DFT results

InGaZnO₄ (space group P2/m), tin atom occupying an indium lattice site paired with a lithium atom occupying a zinc lattice site, no cation disorder, lowest-energy defect geometry at each charge
functional: HSE
remark: not checked against measurements
V_rel (q = 0): -4.1 Å^3
dE_f/dε for biaxial strain in the (001) plane, tension positive, q = 0: 55 meV/%
∂E_form/∂ε for [100] uniaxial loading with free lateral relaxation, tensile strain positive, charge 0: 16 meV/%

the gas-phase dissociative ionization e⁻ + SO2Br → SO2⁺ + Br + 2 e⁻
functional: B2GP-PLYP-D3(BJ)//ωB97X-D3(BJ)
remark: not checked against measurements
0 K thermochemical limit for the reaction: 12.21 eV

NaGe₆As₆ (space group C2/m), r2SCAN-relaxed structure, b < c < a
functional: r2SCAN + SOC + Boltzmann transport with a constant mean free path
remark: the same calculation in r2SCAN missed its lab check; a component's sign depends on the scattering that is assumed; so anisotropic that a polycrystal's value can lie far from the mean
ordinary R_H at 295 K (low-field limit, directional average, negative if electron-like): -10.7 ×10⁻¹⁰ m³/C

amorphous Ga-Zn oxide (Ga:Zn = 2:1), Zn atom (bonded to 4 O at 1.88 to 1.99 Å), defect-free, quenched sample 1
functional: r2SCAN with semicore states
remark: such values missed their lab check; a learned potential made the glass
⁶⁷Zn quadrupole coupling constant (C_Q): 14.1 MHz

atomic Zr adsorbed on the Si-terminated (010) facet of ZrSi (structure type CrB), unreconstructed surface, lowest-energy termination
functional: r²SCAN
remark: not checked against measurements; uses lower magnetic states in which it wasn't relaxed
effective formation energy, measured from the perfectly stoichiometric bulk crystal at 300 °C: 2.63 eV

short-circuited CoAl(001)/Al₀.₆₇Sc₀.₃₃N(0001)/CoAl(001) capacitor with a wurtzite film and Co-terminated electrodes, 8 cation planes thick, ordered alloy with zigzag chains of the rarer cation, CsCl-type CoAl strained to fit the film, abrupt single-domain model, at the interface that the polarization points toward
functional: r2SCAN+rVV10
remark: not checked against measurements
interfacial Sc–Co contact density (Sc in the film, Co in the electrode): 14.5 per nm²
shortest contact distance between film Sc and electrode Co atoms: 2.31 Å
average Sc(film)–Co(electrode) contact distance: 2.83 Å
interfacial Sc–Al contact density (Sc in the film, Al in the electrode): 4.8 per nm²
shortest contact distance between film Sc and electrode Al atoms: 3.13 Å
average Sc(film)–Al(electrode) contact distance: 3.30 Å

O vacancy near the interface of monoclinic-phase HfO₂(001) on an amorphous SiO₂ layer, 0.6 Å into the amorphous SiO2 from interface 1, at a site bonded to 1 Hf + 1 Si, Fermi level at the VBM of monoclinic HfO2, against O2 molecules
functional: r²SCAN
remark: one site in one model; not checked against measurements
defect formation energy in charge state +2: -1.20 eV
defect formation energy in charge state +1: 2.86 eV
defect formation energy in charge state 0: 5.49 eV
defect formation energy in charge state -1: 10.23 eV
defect formation energy in charge state -2: 15.31 eV

gas-phase reaction Ga(tBu)Cl2 → GaCl2 + tBu
functional: CCSD(T)//PBE0-D3(BJ)
remark: not checked against measurements
bond dissociation energy at 298 K (as an enthalpy): 285.0 kJ/mol